[Ge(C2H4NO2)(OH)3] species in an aqueous medium, trigonal bipyramidal, singlet, ligand bound by 1 O on N and 1 carbonyl O, protonated at amide N; ligand, in any protonation state: acetohydroxamate | B3LYP-D4/C-PCM with 12 explicit outer waters | mean bond length from Ge to the ligand's O on N: 1.869 Å | mean bond length from Ge to the ligand's carbonyl O: 2.077 Å | mean Ge–O(hydroxo) distance: 1.800 Å | total number of HBs donated to the outer solvating waters: 4 | number of hydrogen bonds donated to the solute by outer-shell water molecules: 3